First-principles data

When In$_2$H$_2$SeS in P1 (m/n superlattice, m = 1, n = 1) is calculated with DFT-LDA, the electron effective mass m* is 0.24 m_0. When Fe$_3$Ni$_3$C$_2$ in P312 (m/n superlattice, m = 2, n = 2) is calculated with SevenNet-l3i5 (machine-learned potential), the V/N is 10 Å³/atom. We ran HSE06 hybrid DFT on Ba$_2$Mg$_4$Au$_2$ZnCd in P4mm (m/n superlattice, m = 1, n = 1) and found that its density of states within about 0.4 eV of the Fermi energy is 0.569 states/eV per atom. We ran DFT (PBEsol) on UCuSn in P6$_3$/mmc and found that its V/N is 19 Å³/atom. When Cs2BiSbS4 in R3m (2 + 2 superlattice) is calculated with r2SCAN meta-GGA, the electron effective mass m* is 0.28 m_0. When SnSiO$_4$ in Cmmm is calculated with DFT (PBEsol), the hole eff. mass (directional harmonic avg.) is 1.338 m_0. We ran rVV10 on Hf3Zr3FeSe2 in P-62m (1 + 1 superlattice) and found that its E$_{form}$ is -0.6 eV/atom. When WCo$_4$Cu in F$\bar{4}$3m is calculated with EAM (force field), the V/N is 12 Å³/atom. When AgAuF4 in Pmmn (2 + 2 superlattice) is calculated with PBEsol+D3, the density of states within about 0.4 eV of the Fermi energy is 0.493 states/eV per atom. We ran DFT (PBEsol) on CrB-type YSi in Cmcm and found that its density of states within about 0.4 eV of the Fermi energy is 0.542 states/eV per atom. When SnGeO$_4$ in Cmmm is calculated with DFT (PBEsol), the strong-absorption onset (α = 10 μm⁻¹) is 3.568 eV, the reflectance at 589 nm is 15.40 %, the n(589 nm) is 2.282, the extinction coefficient at 589 nm is 0.133, the n(193 nm) is 2.411 and the extinction coefficient at 193 nm is 0.656. When RuBC in P2$_1$/m (m/n superlattice, m = 2, n = 2) is calculated with DFT (PBEsol), the V/N is 9 Å³/atom. We ran r2SCAN meta-GGA on scheelite-type calcium selenate and found that its E$_{form}$ is -1.8 eV/atom. In experiments on CaSeO4 (phase not stated), the formation enthalpy is -1112.1 kJ/mol (powder, 298 K, solution calorimetry). When Zr$_3$N in R$\bar{3}$c is calculated with DFT (PBEsol), the density of states within about 0.4 eV of the Fermi energy is 0.794 states/eV per atom. We ran DFT (PBEsol) on YSi$_3$ in Cmcm and found that its E$_{form}$ is -0.4 eV/atom. We ran r2SCAN meta-GGA on TiPtSi2 in Cmcm and found that its density of states within about 0.4 eV of the Fermi energy is 0.312 states/eV per atom. When Mg2Cd2CoCu3 in P4mm (1 + 1 superlattice) is calculated with DFT (PBEsol), the E$_{form}$ is 0.1 eV/atom. When Au$_3$GaTe$_2$Se$_2$ in Fmm2 (m/n superlattice, m = 1, n = 1) is calculated with HSE06 hybrid DFT, the density of states within about 0.4 eV of the Fermi energy is 0.400 states/eV per atom. We ran DFT (PBEsol) on Nd$_2$InTl in P4/mmm and found that its maximum atom-resolved spin moment is 3.273 μB, its density of states within about 0.4 eV of the Fermi energy is 3.229 states/eV per atom and its spin polarization near E$_F$ is 78.38 %. We ran PBEsol+DMFT on ZrV$_2$C in Cmcm and found that its computed E$_g$ is 0.0 eV. We ran r²SCAN+D3(BJ) on a sheet of Sb2SSe2 (two layers, turned 180°, Se over S) and found that its CBM depth below vacuum is 4.8 eV. When Ag$_2$GeSTe$_2$ in Cmc2$_1$ is calculated with r2SCAN meta-GGA, the V/N is 28 Å³/atom. We ran r2SCAN meta-GGA on Ta$_4$VWMn$_2$ in P4/mmm (m/n superlattice, m = 2, n = 2) and found that its E$_{form}$ is -0.1 eV/atom. We ran DFT (PBEsol) on CaCo$_2$SiGe in I4mm and found that its V/N is 15 Å³/atom.